{"compound": "single Cu adatom on a pseudomorphic two-layer Co film on Cu(111)", "method": "transition-state theory on r2SCAN+rVV10 with PBEsol's prefactor", "remark": "not checked against measurements; the added element's arrangement is assumed; only a scale, as the barrier is under 3 kT", "rate per path of hopping in the easiest direction (25 °C) [s⁻¹]": 1.1e+11, "rate per path of hopping in the easiest direction (100 °C) [s⁻¹]": 2e+11, "rate per path of hopping in the easiest direction (250 °C) [s⁻¹]": 3.9e+11, "rate per path of hopping in the easiest direction (400 °C) [s⁻¹]": 5.6e+11}
{"compound": "isolated Co_ad on Ru(0001) (biaxial tension, ε = 1.5%)", "method": "transition-state theory on r2SCAN+rVV10", "remark": "not checked against measurements", "rate per path of hopping in the easiest direction (25 °C) [s⁻¹]": 3.3e+08, "rate per path of hopping in the easiest direction (100 °C) [s⁻¹]": 2.1e+09, "rate per path of hopping in the easiest direction (250 °C) [s⁻¹]": 1.7e+10, "rate per path of hopping in the easiest direction (400 °C) [s⁻¹]": 5.4e+10}
{"compound": "single Ru adatom on the Ru/Co(0001) surface alloy with 25% Ru in the top layer", "method": "transition-state theory on RPBE", "remark": "not checked against measurements; the added element's arrangement is assumed", "rate per path of hopping in the easiest direction (25 °C) [s⁻¹]": 950000, "rate per path of hopping in the easiest direction (100 °C) [s⁻¹]": 1.8e+07, "rate per path of hopping in the easiest direction (250 °C) [s⁻¹]": 5e+08, "rate per path of hopping in the easiest direction (400 °C) [s⁻¹]": 3.2e+09}